DFT results

gaseous MnCpF, name: (cyclopentadienyl)fluoromanganese
functional: ωB97M-V//ωB97X-D3(BJ)
remark: spin-contaminated
C 2p character of the orbital vacated on vertical ionization: 80 %
Mn 3d character of the orbital vacated on vertical ionization: 15 %
r_rms of the orbital vacated on vertical ionisation: 1.8 angstrom